Relaxed structures from a DFT study of Ge on B's site at the As core of the 90° Shockley partial in BAs (F-43m)

They can include metastable forms and reference structures, such as a clean host or a free molecule. Learned potentials proposed many of the starting structures, and made any amorphous part.

The defect in the dipole's cell (As288B287Ge, charge +1), relaxed in r2SCAN:
576
Lattice="16.5858 -16.6472 0.0114 18.557 16.6472 -0.0169 0 0 13.5337" pbc="T T T"
As 17.33 -14.214 0.02
B 19.249 -13.522 0.013
As 13.28 -11.447 0.013
B 15.234 -10.744 0.012
B 21.082 -10.712 0.006
As 9.264 -8.679 0.01
As 15.196 -8.663 0.006
As 17.185 -5.88 0.005
As 22.997 -5.915 0
B 24.94 -5.258 0.019
B 7.253 -5.17 0.009
B 13.257 -5.169 0.003
B 19.149 -5.195 0.003
As 24.97 -3.208 0.029
As 7.188 -3.079 0.002
As 13.337 -3.079 0.006
As 19.228 -3.12 0.006
B 3.214 -2.433 0.023
B 21.201 -2.445 -0.001
As 15.57 -0.321 0.016
B 0.987 0.347 0.031
B 17.559 0.36 0.001
As 17.792 2.43 0.008
As 29.994 2.373 0.015
As 6.496 2.483 0.004
As 12.064 2.555 0.023
B 25.82 3.015 0.034
B 19.782 3.122 0.005
B 31.936 3.123 0.009
B 14 3.182 0.008
As 25.842 5.133 0.015
As 14.077 5.23 0.009
As 19.887 5.196 0.006
B 27.832 5.845 0.002
B 16.02 5.905 0.006
B 21.869 5.876 0.008
As 10.257 7.976 -0.007
As 16.053 7.964 0.006
As 21.902 7.962 0.006
B 12.194 8.638 0.015
B 17.993 8.66 0.003
B 23.87 8.654 0.01
As 12.185 10.676 0.032
As 17.976 10.73 0.001
As 23.856 10.75 0.003
B 14.106 11.372 -0.004
B 19.913 11.43 0.001
As 19.837 13.506 0.001
B 15.943 14.176 -0.008
B 26.91 -2.583 0.108
As 2.99 -0.344 0.064
B 6.744 0.389 0.077
B 11.604 0.572 0.296
As 27.215 -0.589 0.411
B 9.951 0.564 0.991
As 18.254 -8.743 1.508
As 29.49 -0.561 1.543
As 9.329 2.539 1.526
B 10.275 -5.122 1.647
As 10.3 -3.004 1.588
B 7.37 5.965 1.642
As 14.404 -14.222 1.709
B 16.333 -13.51 1.713
As 16.232 -11.439 1.7
As 22.049 -11.404 1.69
B 12.243 -10.79 1.702
B 18.191 -10.79 1.68
As 12.191 -8.673 1.68
As 23.943 -8.652 1.677
B 8.282 -7.962 1.707
B 14.153 -7.965 1.67
B 20.138 -7.959 1.675
B 25.882 -8.004 1.696
As 25.878 -5.976 1.705
As 14.216 -5.865 1.705
As 20.104 -5.89 1.692
As 8.285 -5.837 1.696
B 22.055 -5.215 1.695
B 16.192 -5.141 1.67
As 4.243 -3.106 1.717
As 16.283 -3.07 1.688
As 22.119 -3.146 1.696
B 29.704 -2.585 1.696
B 24.07 -2.49 1.713
B 6.198 -2.368 1.729
B 18.289 -2.412 1.695
B 12.383 -2.348 1.681
As 24.24 -0.406 1.682
As 18.483 -0.34 1.689
B 20.487 0.349 1.666
B 33.231 0.341 1.683
B 14.693 0.374 1.724
As 3.646 2.444 1.705
As 14.899 2.448 1.702
As 20.743 2.416 1.689
B 28.865 2.977 1.703
B 16.862 3.13 1.701
B 22.779 3.078 1.691
B 5.521 3.188 1.687
B 11.179 3.307 1.684
As 28.816 5.115 1.693
As 16.964 5.2 1.698
As 22.855 5.169 1.696
As 11.207 5.309 1.692
B 24.856 5.834 1.716
B 13.143 5.937 1.698
B 18.926 5.893 1.697
As 13.162 7.972 1.705
As 18.964 7.968 1.696
As 24.871 7.955 1.702
B 15.091 8.656 1.698
B 20.922 8.662 1.696
As 15.074 10.71 1.697
As 20.908 10.745 1.694
B 16.994 11.417 1.692
B 22.862 11.455 1.695
As 16.92 13.483 1.686
B 18.83 14.196 1.69
As 18.617 16.285 1.697
B 27.808 -5.321 1.755
As 27.802 -3.294 1.798
As 12.728 -0.278 1.767
B 3.967 0.368 1.768
As 26.735 2.313 1.775
As 6.035 -0.27 1.867
B 26.195 0.283 1.938
As 9.846 -0.237 3.027
B 8.352 3.275 3.248
B 9.402 -2.298 3.29
As 32.278 -0.389 3.343
B 23.31 0.312 3.344
B 30.231 0.3 3.316
As 8.336 5.296 3.313
As 17.334 -14.21 3.404
B 19.246 -13.503 3.406
As 13.251 -11.486 3.397
As 19.165 -11.439 3.398
B 15.203 -10.798 3.397
B 21.082 -10.728 3.391
As 9.266 -8.682 3.398
As 14.968 -8.743 3.395
As 21.052 -8.673 3.39
B 11.233 -7.95 3.386
Ge 17.156 -7.967 3.394
B 22.98 -7.981 3.376
As 22.978 -5.942 3.386
As 11.247 -5.831 3.368
As 17.186 -5.645 3.393
B 24.919 -5.317 3.391
B 13.242 -5.152 3.398
B 19.187 -5.151 3.391
B 7.305 -5.11 3.397
As 24.932 -3.298 3.397
As 30.642 -3.211 3.408
As 13.304 -3.055 3.407
As 19.247 -3.089 3.389
As 7.296 -2.974 3.392
B 3.197 -2.438 3.4
B 15.334 -2.392 3.404
B 21.206 -2.424 3.386
As 21.359 -0.355 3.371
As 2.972 -0.347 3.415
As 15.552 -0.32 3.44
B 0.995 0.351 3.391
B 11.789 0.398 3.442
B 17.565 0.359 3.409
As 17.797 2.431 3.392
As 23.715 2.368 3.413
As 29.954 2.369 3.376
As 12.026 2.483 3.372
As 6.473 2.553 3.393
B 13.975 3.146 3.391
B 19.79 3.119 3.385
B 31.911 3.092 3.377
As 25.838 5.128 3.434
As 14.064 5.211 3.389
As 19.892 5.197 3.386
B 27.833 5.837 3.395
B 16.012 5.892 3.389
B 21.877 5.879 3.387
B 10.254 5.969 3.376
As 10.257 7.992 3.388
As 16.048 7.955 3.387
As 21.911 7.971 3.385
B 12.198 8.638 3.401
B 17.989 8.654 3.387
B 23.886 8.673 3.39
As 12.191 10.669 3.421
As 17.972 10.725 3.384
As 23.884 10.784 3.384
B 14.104 11.382 3.396
B 19.907 11.425 3.384
As 19.829 13.498 3.38
B 15.94 14.177 3.376
B 26.829 -2.595 3.507
B 25.812 3.009 3.477
B 6.925 0.558 3.693
As 26.516 -0.592 3.811
B 8.57 0.555 4.402
As 24.229 -0.562 4.929
As 9.191 2.52 4.926
As 10.288 -3.003 5.04
B 33.221 0.339 5.047
B 7.377 5.952 5.03
As 14.389 -14.226 5.09
B 16.325 -13.517 5.094
As 16.227 -11.444 5.1
As 22.046 -11.396 5.093
B 12.268 -10.757 5.093
B 18.187 -10.796 5.117
As 12.207 -8.657 5.098
As 23.947 -8.655 5.066
B 8.28 -7.967 5.092
B 14.163 -7.956 5.121
B 20.131 -7.969 5.108
B 25.881 -7.987 5.087
As 25.877 -5.957 5.097
As 14.225 -5.863 5.084
As 20.094 -5.903 5.091
As 8.284 -5.844 5.086
B 27.812 -5.306 5.124
B 22.04 -5.238 5.078
B 10.268 -5.123 5.067
B 16.198 -5.141 5.12
As 22.088 -3.187 5.079
As 4.223 -3.125 5.084
As 16.294 -3.073 5.106
B 24.028 -2.576 5.074
B 29.663 -2.51 5.088
B 6.157 -2.372 5.082
B 18.297 -2.411 5.088
B 12.334 -2.342 5.121
As 29.479 -0.417 5.057
As 18.495 -0.339 5.094
B 3.847 0.364 5.12
B 14.576 0.38 5.146
B 20.477 0.354 5.072
As 14.884 2.447 5.091
As 20.731 2.423 5.084
As 3.642 2.45 5.089
B 16.858 3.125 5.083
B 22.749 3.1 5.084
B 28.948 3.081 5.097
B 5.525 3.208 5.091
B 11.129 3.177 5.059
As 11.178 5.236 5.063
As 16.962 5.199 5.081
As 22.845 5.182 5.084
As 28.867 5.169 5.085
B 13.122 5.902 5.081
B 18.926 5.888 5.079
B 24.842 5.857 5.101
As 13.15 7.95 5.088
As 18.963 7.964 5.078
As 24.865 7.965 5.086
B 15.086 8.638 5.079
B 20.92 8.655 5.078
As 15.075 10.692 5.078
As 20.904 10.737 5.074
B 16.993 11.415 5.075
B 22.854 11.441 5.075
As 16.924 13.486 5.07
B 18.837 14.196 5.072
As 18.631 16.286 5.06
As 27.8 -3.276 5.16
As 5.8 -0.291 5.172
As 12.495 -0.254 5.242
As 26.982 2.345 5.166
As 18.248 -8.75 5.282
B 27.529 0.305 5.327
As 8.676 -0.267 6.405
B 9.133 -2.328 6.665
As 21.432 -0.374 6.73
As 32.356 -0.38 6.749
B 23.484 0.307 6.701
B 30.414 0.303 6.716
As 23.751 2.374 6.746
B 8.349 3.254 6.66
As 8.328 5.28 6.717
As 17.33 -14.214 6.792
B 19.249 -13.523 6.799
As 19.172 -11.462 6.806
As 13.28 -11.447 6.786
B 15.234 -10.744 6.79
B 21.082 -10.712 6.781
As 9.264 -8.679 6.79
As 15.197 -8.663 6.788
As 21.082 -8.654 6.797
B 11.229 -7.961 6.782
B 17.157 -7.962 6.835
B 23.006 -7.963 6.769
As 11.262 -5.852 6.753
As 17.185 -5.88 6.786
As 22.997 -5.915 6.773
B 24.94 -5.258 6.787
B 7.253 -5.17 6.777
B 13.257 -5.169 6.779
B 19.149 -5.195 6.781
As 24.97 -3.207 6.798
As 30.644 -3.227 6.763
As 7.188 -3.079 6.769
As 13.337 -3.079 6.778
As 19.228 -3.12 6.779
B 3.214 -2.433 6.79
B 15.346 -2.389 6.79
B 21.201 -2.445 6.768
As 2.991 -0.344 6.832
As 15.57 -0.322 6.796
B 0.987 0.347 6.799
B 6.744 0.389 6.844
B 17.559 0.36 6.774
As 17.792 2.43 6.777
As 29.994 2.373 6.783
As 6.496 2.483 6.772
As 12.064 2.555 6.79
B 25.82 3.014 6.803
B 19.782 3.122 6.774
B 31.936 3.123 6.778
B 14 3.182 6.776
As 25.842 5.133 6.784
As 14.077 5.23 6.775
As 19.887 5.196 6.774
B 27.832 5.844 6.774
B 10.253 5.946 6.752
B 16.02 5.905 6.772
B 21.869 5.876 6.776
As 10.257 7.976 6.76
As 16.053 7.964 6.772
As 21.902 7.962 6.773
B 12.194 8.638 6.781
B 17.993 8.66 6.769
B 23.87 8.654 6.778
As 12.185 10.676 6.798
As 17.976 10.73 6.768
As 23.856 10.75 6.77
B 14.106 11.372 6.763
B 19.913 11.43 6.767
As 19.837 13.506 6.767
B 15.943 14.176 6.76
B 26.911 -2.583 6.876
B 11.604 0.572 7.063
As 27.214 -0.589 7.179
B 9.951 0.564 7.758
As 29.491 -0.558 8.312
As 9.33 2.539 8.292
B 10.275 -5.121 8.418
As 10.3 -3.004 8.357
As 24.239 -0.407 8.449
B 20.485 0.345 8.435
B 7.372 5.964 8.411
As 14.408 -14.218 8.478
B 16.335 -13.507 8.481
As 16.238 -11.435 8.478
As 22.051 -11.405 8.463
B 12.251 -10.784 8.475
B 18.175 -10.74 8.479
As 12.227 -8.672 8.468
As 18.144 -8.663 8.5
As 23.951 -8.652 8.451
B 8.279 -7.963 8.479
B 14.204 -7.966 8.476
B 20.089 -7.96 8.473
B 25.888 -8.004 8.465
As 25.88 -5.976 8.473
As 14.227 -5.871 8.474
As 20.102 -5.895 8.47
As 8.285 -5.838 8.464
B 27.809 -5.32 8.522
B 16.209 -5.186 8.474
B 22.052 -5.217 8.464
As 4.243 -3.106 8.484
As 16.294 -3.104 8.477
As 22.116 -3.149 8.465
B 29.704 -2.583 8.464
B 24.068 -2.49 8.481
B 6.199 -2.369 8.496
B 18.285 -2.42 8.468
B 12.382 -2.349 8.451
As 12.728 -0.278 8.535
As 18.482 -0.347 8.459
B 33.231 0.344 8.451
B 3.969 0.364 8.537
B 14.692 0.377 8.496
As 26.736 2.314 8.543
As 3.649 2.438 8.479
As 14.898 2.45 8.472
As 20.742 2.414 8.457
B 28.869 2.981 8.471
B 16.861 3.131 8.469
B 22.778 3.077 8.459
B 5.523 3.187 8.455
B 11.179 3.307 8.451
As 28.823 5.118 8.463
As 16.964 5.201 8.465
As 22.854 5.168 8.464
As 11.207 5.309 8.459
B 24.855 5.834 8.484
B 13.143 5.938 8.464
B 18.925 5.893 8.464
As 13.163 7.973 8.471
As 18.963 7.968 8.463
As 24.869 7.954 8.471
B 15.092 8.657 8.464
B 20.921 8.662 8.462
As 15.074 10.71 8.464
As 20.908 10.745 8.461
B 16.994 11.417 8.459
B 22.861 11.455 8.462
As 16.92 13.483 8.453
B 18.83 14.196 8.457
As 18.617 16.286 8.465
As 27.803 -3.294 8.566
As 6.035 -0.272 8.634
B 26.195 0.284 8.706
As 9.845 -0.237 9.793
B 8.354 3.274 10.014
B 22.981 -7.981 10.143
As 11.253 -5.832 10.135
B 9.401 -2.297 10.057
As 21.352 -0.367 10.138
As 32.279 -0.387 10.11
B 23.304 0.306 10.111
B 30.237 0.309 10.083
As 29.965 2.382 10.143
As 12.026 2.484 10.138
B 31.925 3.115 10.144
As 8.339 5.295 10.08
B 10.256 5.968 10.143
As 19.828 13.498 10.147
B 15.94 14.178 10.143
As 17.335 -14.211 10.171
B 19.246 -13.502 10.173
As 13.279 -11.451 10.163
As 19.159 -11.436 10.165
B 15.234 -10.746 10.164
B 21.078 -10.725 10.158
As 9.272 -8.682 10.165
As 15.2 -8.663 10.162
As 21.051 -8.667 10.157
B 11.243 -7.951 10.153
B 17.158 -7.965 10.161
As 17.182 -5.887 10.16
As 22.98 -5.942 10.153
B 24.92 -5.316 10.158
B 13.248 -5.156 10.165
B 19.145 -5.198 10.158
B 7.304 -5.11 10.164
As 24.932 -3.298 10.164
As 30.643 -3.21 10.175
As 13.307 -3.059 10.174
As 19.225 -3.126 10.156
As 7.295 -2.975 10.159
B 3.196 -2.44 10.167
B 15.338 -2.4 10.171
B 21.189 -2.443 10.152
As 2.972 -0.351 10.181
As 15.553 -0.326 10.207
B 0.996 0.35 10.158
B 11.788 0.399 10.209
B 17.564 0.358 10.175
As 17.797 2.429 10.159
As 23.713 2.365 10.18
As 6.475 2.551 10.16
B 25.811 3.008 10.244
B 13.974 3.15 10.158
B 19.789 3.118 10.152
As 25.839 5.127 10.201
As 14.063 5.213 10.156
As 19.891 5.197 10.153
B 27.834 5.838 10.162
B 16.012 5.893 10.155
B 21.876 5.879 10.153
As 10.264 7.992 10.154
As 16.048 7.956 10.154
As 21.909 7.971 10.152
B 12.202 8.638 10.168
B 17.988 8.654 10.154
B 23.882 8.673 10.156
As 12.193 10.669 10.188
As 17.972 10.725 10.151
As 23.883 10.784 10.15
B 14.105 11.383 10.163
B 19.907 11.424 10.151
B 26.829 -2.594 10.274
B 6.926 0.557 10.461
As 26.516 -0.592 10.578
B 8.57 0.554 11.17
As 24.227 -0.563 11.695
As 9.191 2.519 11.694
As 12.243 -8.655 11.843
As 18.139 -8.668 11.824
As 23.955 -8.655 11.826
B 14.213 -7.958 11.849
B 20.083 -7.97 11.844
As 14.235 -5.87 11.849
As 20.093 -5.909 11.846
B 16.215 -5.186 11.849
B 22.037 -5.24 11.843
B 10.269 -5.122 11.831
As 22.085 -3.19 11.844
As 10.287 -3.003 11.806
B 24.026 -2.577 11.84
B 6.157 -2.373 11.849
B 18.293 -2.419 11.848
As 29.48 -0.414 11.822
B 33.221 0.342 11.813
B 20.475 0.351 11.838
As 3.645 2.444 11.849
As 20.73 2.421 11.849
B 16.857 3.126 11.848
B 11.129 3.178 11.826
As 11.179 5.236 11.83
As 16.962 5.199 11.847
As 28.873 5.173 11.849
B 13.122 5.903 11.848
B 18.926 5.889 11.845
B 7.38 5.952 11.795
As 18.963 7.964 11.845
B 15.087 8.638 11.846
B 20.92 8.655 11.845
As 15.075 10.692 11.845
As 20.904 10.737 11.841
B 16.993 11.415 11.842
B 22.854 11.441 11.842
As 16.924 13.486 11.837
B 18.837 14.196 11.839
As 18.631 16.287 11.826
As 14.392 -14.222 11.855
B 16.327 -13.513 11.86
As 16.232 -11.439 11.855
As 22.048 -11.397 11.854
B 12.276 -10.75 11.853
B 18.171 -10.745 11.851
B 8.277 -7.967 11.854
B 25.886 -7.987 11.851
As 25.879 -5.957 11.863
As 8.284 -5.844 11.851
B 27.813 -5.305 11.89
As 27.801 -3.275 11.926
As 4.223 -3.125 11.851
As 16.304 -3.107 11.851
B 29.663 -2.508 11.854
B 12.333 -2.343 11.884
As 5.801 -0.293 11.939
As 18.494 -0.345 11.857
B 3.848 0.36 11.884
B 14.575 0.384 11.907
As 26.984 2.347 11.931
As 14.883 2.449 11.855
B 22.748 3.099 11.85
B 28.951 3.085 11.862
B 5.526 3.206 11.856
As 22.844 5.182 11.85
B 24.841 5.857 11.866
As 13.151 7.951 11.856
As 24.863 7.965 11.851
As 12.495 -0.254 12.007
B 27.53 0.306 12.093
As 8.676 -0.268 13.172
B 9.133 -2.328 13.431
B 8.349 3.254 13.427
As 19.172 -11.462 13.527
As 21.083 -8.654 13.519
B 11.229 -7.961 13.521
B 17.157 -7.962 13.491
B 23.006 -7.963 13.517
As 11.262 -5.852 13.514
As 30.644 -3.227 13.529
B 15.347 -2.389 13.528
As 21.431 -0.374 13.495
As 32.356 -0.38 13.514
B 23.484 0.307 13.467
B 30.414 0.303 13.483
As 23.752 2.375 13.511
As 8.328 5.28 13.483
B 10.253 5.946 13.519
